{"compound": "tetragonal Ba3Ru2O7", "space_group": "#139", "method": "r2SCAN", "remark": "the magnetic order is undecided", "total magnetic moment per atom [Bohr magnetons per atom]": 0.34}
{"compound": "FeB4O7", "space_group": "Cmcm", "method": "r2SCAN+U", "total magnetic moment per atom [Bohr magnetons per atom]": 0.00}
{"compound": "cubic UHf3C4", "space_group": "#217", "method": "r2SCAN", "remark": "the magnetic order is undecided", "total magnetic moment per atom [Bohr magnetons per atom]": 0.00}
{"compound": "NaLaTi2Bi2O2", "space_group": "P4/nmm", "method": "r2SCAN+rVV10", "total magnetic moment per atom [Bohr magnetons per atom]": 0.00}
{"compound": "triclinic Ge16HF31", "space_group": "#1", "method": "r2SCAN+D4", "total magnetic moment per atom [Bohr magnetons per atom]": 0.00}
{"compound": "orthorhombic Pd5Au4Sn", "space_group": "#65", "method": "r2SCAN", "total magnetic moment per atom [Bohr magnetons per atom]": 0.00}
{"compound": "orthorhombic YIrSi", "space_group": "#62", "method": "r2SCAN", "total magnetic moment per atom [Bohr magnetons per atom]": 0.00}
{"compound": "tetragonal SmFe2Si2", "space_group": "#139", "method": "PBEsol", "remark": "4f moments left out", "total magnetic moment per atom [Bohr magnetons per atom]": 0.00}
{"compound": "BaHf9N12", "space_group": "C2/m", "method": "r2SCAN+rVV10", "total magnetic moment per atom [Bohr magnetons per atom]": 0.00}
{"compound": "cubic TiSnF6", "space_group": "#198", "method": "r2SCAN", "total magnetic moment per atom [Bohr magnetons per atom]": 0.00}
{"compound": "triclinic Tl(IO3)(SeO4)", "space_group": "#1", "method": "r2SCAN+rVV10", "total magnetic moment per atom [Bohr magnetons per atom]": 0.00}
{"compound": "orthorhombic Y3BiO7", "space_group": "#63", "method": "HSE06", "total magnetic moment per atom [Bohr magnetons per atom]": 0.00}
{"compound": "NaAcTeSe", "space_group": "R3m", "method": "r2SCAN+rVV10", "total magnetic moment per atom [Bohr magnetons per atom]": 0.00}
{"compound": "SrLaMgSbO6", "space_group": "P21", "method": "HSE06", "total magnetic moment per atom [Bohr magnetons per atom]": 0.00}
{"compound": "rhombohedral TlHoO2", "space_group": "#166", "method": "r2SCAN", "remark": "4f moments left out", "total magnetic moment per atom [Bohr magnetons per atom]": 0.00}
{"compound": "trigonal MnScReO7", "space_group": "#147", "method": "r2SCAN+U+rVV10", "remark": "the magnetic order is undecided", "total magnetic moment per atom [Bohr magnetons per atom]": 0.30}
{"compound": "cubic Ta3Ru", "space_group": "#225", "method": "r2SCAN", "total magnetic moment per atom [Bohr magnetons per atom]": 0.00}
{"compound": "Zr8Rh7Bi8", "space_group": "P-42m", "method": "r2SCAN", "total magnetic moment per atom [Bohr magnetons per atom]": 0.00}
{"compound": "rhombohedral Ga7Al8SbAs16", "space_group": "#160", "method": "r2SCANh", "total magnetic moment per atom [Bohr magnetons per atom]": 0.00}
{"compound": "YCu3S3", "space_group": "Pnma", "method": "r2SCAN", "total magnetic moment per atom [Bohr magnetons per atom]": 0.00}
{"compound": "monoclinic CaTa6O16", "space_group": "#6", "method": "r2SCAN", "total magnetic moment per atom [Bohr magnetons per atom]": 0.00}
{"compound": "tetragonal BaPd4Al2Si2", "space_group": "#123", "method": "r2SCAN", "total magnetic moment per atom [Bohr magnetons per atom]": 0.00}
{"compound": "tetragonal Ag2O(SO4)2", "space_group": "#109", "method": "r2SCAN", "total magnetic moment per atom [Bohr magnetons per atom]": 0.00}
{"compound": "monoclinic Fe2Pd5Pt2", "space_group": "#8", "method": "r2SCAN", "total magnetic moment per atom [Bohr magnetons per atom]": 1.03}